## P63mc phase of AlN incorporating 1.3×10²¹ B atoms per cm³ in place of 2.78% of its Al atoms, ordered array of charge-neutral dopants, undoped r2SCAN cell parameters, dopant point group 3m
r2SCAN results
remark: not checked against measurements
mean nearest-neighbor distance of B: 1.687 Å
shortest nearest-neighbor distance of B: 1.653 Å
longest nearest-neighbor distance of B: 1.698 Å
displacement of B from the lattice site: 0.04 Å
mean nearest-neighbor distance of the replaced atom in the undoped host: 1.891 Å